According to DFT (r2SCAN), Pb_La in C-type La2O3 (Wyckoff 8a site, 6-fold coordinated by O, mean neighbour distance 2.45 Å) has a Bader charge of the Pb atom (defect charge +1) of 2.04 e, a Bader charge of the Pb atom (defect charge -1) of 1.30 e, a Bader charge of the Pb atom (defect charge -2) of 0.77 e and a Bader charge of the Pb atom (defect charge -3) of 0.20 e.